{"compound": "Cd1 Ga1 N1 O1", "space_group": "No. 29", "system": "Hg_Ga, 1 out of 8", "method": "DFT (PBEsol)", "ΔE_sub [eV]": 5.02}
{"compound": "wolframite-type MgMoO4", "space_group": "P2/c", "system": "Hf substituting for Mo, 1 in 4", "method": "DFT (PBEsol)", "ΔE_sub [eV]": 0.80}